tetragonal intermetallic Mn₈Ru (I4/mmm) | r2SCAN | CIELAB lightness L*: 80 | colour parameter a*: -1 | b* (CIELAB color): 0.00 | chroma C*: 1
Sr2PtGa3Al4 (P-4m2) | r2SCAN | CIELAB lightness L*: 80 | colour parameter a*: -1 | b* (CIELAB color): -1 | chroma C*: 2